First-principles data

compound  symmetry  theory  ⟨q_Bader⟩(Sc) [e]  ⟨q_Bader⟩(Hf) [e]  ⟨q_Bader⟩(Cu) [e]
Cu4HfSc3  R-3m, rhombohedral  r2SCAN  1.50  1.34  -1.46